PBEsol+DMFT gives monoclinic Au<sub>4</sub>V (C2/m, #12) (sheared by +3.6% between the [010] and [100] axes) a largest lasting moment of a d shell in the paramagnet of 2.789 μB and a largest instantaneous moment of a d shell of 3.106 μB.

PBEsol+DMFT gives Co3CuAg4 (P3m1) a largest lasting moment of a d shell in the paramagnet of 1.511 μB, a largest instantaneous moment of a d shell of 1.836 μB and a mass enhancement of the quasiparticles of 3.273.

PBEsol+DMFT predicts that rhombohedral CoCu<sub>6</sub> (R-3, #148) has a largest lasting moment of a d shell in the paramagnet of 1.120 μB, a largest instantaneous moment of a d shell of 1.636 μB and a mass enhancement of the quasiparticles of 2.950.

PBEsol+DMFT predicts that TiTa7 (P4/mmm) has a largest lasting moment of a d shell in the paramagnet of 0.290 μB, a largest instantaneous moment of a d shell of 1.630 μB and a mass enhancement of the quasiparticles of 1.053.